crystal; space group; case; method; remark; result
SrRu2As2; I4/mmm; r2SCAN structure; r2SCAN + Boltzmann transport with a constant mean free path; "this method missed its lab check; the mean Hall coefficient's sign depends on the scattering that is assumed; the bands' parts of the mean Hall coefficient nearly cancel, so unequal scattering could change even its sign"; "weak-field ordinary Hall coefficient at 295 K with the magnetic field along the a axis 4.80 ×10⁻¹⁰ m³/C; ordinary Hall resistivity per unit field ρH/B at 295 K for weak B along c (negative for electron-like conduction) -6.14 ×10⁻¹⁰ m³/C; directional mean of the ordinary Hall coefficient for ωcτ ≪ 1 at 295 K (RH < 0 for electrons) 1.16 ×10⁻¹⁰ m³/C"
gas-phase reaction TiCp2Cl2 + HF → TiCpFCl2 + CpH; -; -; transition-state theory on PBE0-D3(BJ); "not checked against measurements; the barrier from the reactants' complex may be much higher"; "lg(k′/s⁻¹) at 200 °C and 100 Pa coreactant partial pressure, pseudo-first-order -10.7; lg(k′/s⁻¹) at 300 °C and 100 Pa coreactant partial pressure, pseudo-first-order -8.4; lg(k′/s⁻¹) at 400 °C and 100 Pa coreactant partial pressure, pseudo-first-order -6.7"